First-principles data

one K atom on a suspended graphene membrane with a four-atom pore made by removing one C and the three atoms bonded to it by RPBE on r²SCAN+rVV10 geometries (remark: not checked against measurements) => barrier to pass through the sheet from where it lands 3.73 eV
one Pb atom on suspended graphene with a tetravacancy of one C and its three nearest neighbours, mono-H-terminated at all 6 rim atoms by HSE06+rVV10 on r²SCAN+rVV10 geometries (remark: not checked against measurements) => barrier to pass through the sheet from where it lands 1.74 eV
Ag adatom on free-standing graphene with a F-passivated six-atom pore (one ring missing), one F on each of the 6 rim atoms by RPBE on r²SCAN+rVV10 geometries (remark: not checked against measurements) => barrier to pass through the sheet from where it lands 2.32 eV
one niobium atom on an unsupported, defect-free monolayer of GaSe by RPBE on r²SCAN+rVV10 geometries (remark: not checked against measurements; the top is a crossing of two electronic states; a trap on the path costs more to leave; the highest hop lies on one face, not in the crossing) => barrier to pass through the sheet from where it lands 0.06 eV
atomic sulfur (one atom) on a pristine freestanding monolayer h-BN nanosheet by rev-vdW-DF2 on r²SCAN+rVV10 geometries (remark: r2SCAN+rVV10 missed the one such barrier measured; bonds of the sheet break open; the atom probably desorbs more easily than it passes; partly strain, at r2SCAN+rVV10's lattice constant) => barrier to pass through the sheet from where it lands 6.26 eV
one Hf atom on a free-standing octahedral (1T) ZrS2 monolayer missing one S atom from its upper face by rev-vdW-DF2 on r²SCAN+rVV10 geometries (remark: not checked against measurements; may not be converged; a trap on the path costs more to leave; assumes that the spin changes freely) => barrier to pass through the sheet from where it lands (from above) 1.11 eV, barrier to pass through the sheet from where it lands (from below) 1.71 eV
one Ru atom on free-standing pristine graphene by r²SCAN+rVV10 (remark: not checked against measurements) => barrier to pass through the sheet from where it lands 7.67 eV
one Zn atom on a free-standing pristine MoTe2 monolayer with the trigonal prismatic 1H structure by rev-vdW-DF2 on r²SCAN+rVV10 geometries (remark: not checked against measurements) => barrier to pass through the sheet from where it lands 2.28 eV
one Sn atom on a free-standing pristine WS2 monolayer with the trigonal prismatic 1H structure by HSE06+rVV10 on r²SCAN+rVV10 geometries (remark: not checked against measurements; assumes that the spin changes freely) => barrier to pass through the sheet from where it lands 6.88 eV
one Rh atom on a free-standing pristine MoS2 monolayer with the trigonal prismatic 1H structure by rev-vdW-DF2 on r²SCAN+rVV10 geometries (remark: not checked against measurements) => barrier to pass through the sheet from where it lands 4.01 eV
single Sb atom on free-standing monolayer 1H-MoSe2 with a V_MoSe3 vacancy complex (one Mo and three neighbouring Se, cut from the upper face) by HSE06+rVV10 on r²SCAN+rVV10 geometries (remark: not checked against measurements; leaving the opening costs more) => barrier to pass through the sheet from where it lands (from above) 1.02 eV, barrier to pass through the sheet from where it lands (from below) 1.06 eV
one Sc atom on a free-standing octahedral (1T) PtSe2 monolayer missing one Se atom from its upper face by rev-vdW-DF2 on r²SCAN+rVV10 geometries (remark: not checked against measurements; from below, a trap on the path costs more to leave; leaving the opening costs more) => barrier to pass through the sheet from where it lands (from above) 1.11 eV, barrier to pass through the sheet from where it lands (from below) 0.07 eV
Bi single atom on a free-standing 1H-TaS2 monolayer with a single O-for-S substitution in the top S layer by RPBE on rev-vdW-DF2 geometries (remark: not checked against measurements) => barrier to pass through the sheet from where it lands (from above) 4.71 eV, barrier to pass through the sheet from where it lands (from below) 4.88 eV
one B atom on free-standing monolayer h-BN with a divacancy by r²SCAN+rVV10 (remark: r2SCAN+rVV10 missed the one such barrier measured; only between two bound sites, not for getting free; leaving the opening costs more; changing places with one of the sheet's atoms may be far easier) => barrier to pass through the sheet from where it lands 0.01 eV
one Pt atom on a free-standing pristine MoS2 monolayer with the trigonal prismatic 1H structure by r²SCAN+rVV10 (remark: not checked against measurements) => barrier to pass through the sheet from where it lands 4.61 eV
one copper atom on a suspended hexagonal BN single layer with one boron monovacancy by r²SCAN+rVV10 (remark: not checked against measurements; assumes that the spin changes freely; leaving the opening costs more) => barrier to pass through the sheet from where it lands 0.66 eV
one Ti atom on free-standing monolayer 1H-MoS2 with two S vacancies, one in each face and as close as they can be, at 6% biaxial tension by HSE06+rVV10 on r²SCAN+rVV10 geometries (remark: not checked against measurements; the saddle is unconfirmed; assumes that the spin changes freely; leaving the opening costs more) => barrier to pass through the sheet from where it lands 1.12 eV
one F atom on free-standing monolayer h-BN with a four-atom hole (one N and its three neighbours) whose 6 rim atoms are replaced by O by rev-vdW-DF2 on r²SCAN+rVV10 geometries (remark: r2SCAN+rVV10 missed the one such barrier measured; partly strain, at r2SCAN+rVV10's lattice constant) => barrier to pass through the sheet from where it lands 1.99 eV, energy relative to the free atom (at the transition state for passing through) -0.20 eV, energy relative to ½ F2 (at the transition state for passing through) 0.98 eV, energy relative to an adatom on the pristine sheet (at the transition state for passing through) 1.89 eV
one Mn atom on a free-standing 1H-MoSe2 sheet missing one complete MoSe_6 trigonal prism by HSE06+rVV10 on r²SCAN+rVV10 geometries (remark: not checked against measurements; the empty opening is metastable; a trap on the path costs more to leave; leaving the opening costs more) => barrier to pass through the sheet from where it lands 0.22 eV
one W atom on free-standing monolayer 1T-PtSe2 with two Se vacancies, one in each face and as close as they can be by r²SCAN+rVV10 (remark: not checked against measurements; the atom falls into the opening, which then holds it; a hop in from further out wasn't calculated) => barrier to pass through the sheet from where it lands 0.00 eV
single sodium atom on free-standing graphene with a V2(555-777) defect by r²SCAN+rVV10 (remark: not checked against measurements) => barrier to pass through the sheet from where it lands 9.02 eV
one Y atom on a free-standing octahedral (1T) SnS2 monolayer missing one S atom from its upper face by HSE06+rVV10 on r²SCAN+rVV10 geometries (remark: not checked against measurements; a trap on the path costs more to leave; from below, a trap on the path costs more to leave) => barrier to pass through the sheet from where it lands (from above) 0.73 eV, barrier to pass through the sheet from where it lands (from below) 1.67 eV
one Au atom on free-standing monolayer h-BN with a four-atom hole (one N and its three neighbours) whose 6 rim atoms each carry one H by rev-vdW-DF2 on r²SCAN+rVV10 geometries (remark: not checked against measurements) => barrier to pass through the sheet from where it lands 1.15 eV
Au adatom on free-standing graphene with a H-passivated six-atom pore (one ring missing), one H on each of the 6 rim atoms by r²SCAN+rVV10 (remark: not checked against measurements) => barrier to pass through the sheet from where it lands 1.53 eV
one Cr atom on a free-standing octahedral (1T) HfS2 monolayer missing one S atom from its upper face by HSE06+rVV10 on r²SCAN+rVV10 geometries (remark: not checked against measurements; assumes that the spin changes freely) => barrier to pass through the sheet from where it lands (from above) 2.28 eV, barrier to pass through the sheet from where it lands (from below) 2.29 eV
single W atom on a freestanding hexagonal-phase SiO2 bilayer, pristine by RPBE on r²SCAN+rVV10 geometries (remark: not checked against measurements; the top is a crossing of two electronic states; a lower site may be missing; a trap on the path costs more to leave; assumes that the spin changes freely) => barrier to pass through the sheet from where it lands 1.86 eV
single Ni atom on free-standing monolayer 1H-WS2 with a V_WS3 vacancy complex (one W and three neighbouring S, cut from the upper face) by rev-vdW-DF2 on r²SCAN+rVV10 geometries (remark: not checked against measurements; assumes that the spin changes freely; leaving the opening costs more) => barrier to pass through the sheet from where it lands (from above) 0.10 eV, barrier to pass through the sheet from where it lands (from below) 0.04 eV
one Pd atom on free-standing graphene with a divacancy whose 4 rim atoms are replaced by O by rev-vdW-DF2 on r²SCAN+rVV10 geometries (remark: not checked against measurements) => barrier to pass through the sheet from where it lands 2.20 eV
one Na atom on free-standing pristine monolayer InSe by r²SCAN+rVV10 (remark: not checked against measurements) => barrier to pass through the sheet from where it lands 2.36 eV
lone Ni atom on free-standing trigonal-prismatic (1H) monolayer MoS2 with two O replacing the stacked S pair of one column by rev-vdW-DF2 on r²SCAN+rVV10 geometries (remark: not checked against measurements; assumes that the spin changes freely) => barrier to pass through the sheet from where it lands 3.59 eV
one Ta atom on a free-standing pristine WSe2 monolayer with the trigonal prismatic 1H structure by HSE06+rVV10 on r²SCAN+rVV10 geometries (remark: not checked against measurements; a trap on the path costs more to leave; the highest hop lies on one face, not in the crossing; assumes that the spin changes freely) => barrier to pass through the sheet from where it lands 0.37 eV
one magnesium atom on an unsupported 1T-TiS2 monolayer with two sulfur vacancies, one on each side, at the closest possible distance by r²SCAN+rVV10 (remark: not checked against measurements; the empty opening is metastable; assumes that the spin changes freely) => barrier to pass through the sheet from where it lands 1.33 eV